Simulation summary

Compound & Space group & Case & Theory & Result \\
\hline
PbSnS2 & - & 2D form & RPBE & harmonic average of the effective mass of holes over crystal directions 0.342 m_e \\
MgGeN2 & P2_1/c & under biaxial strain of -1% in the (010) plane & revTPSS & harmonic average of the effective mass of holes over crystal directions 0.838 m_e; strain energy 2.775 meV/atom; avg. in-plane stress (+ = tension) -1.697 GPa \\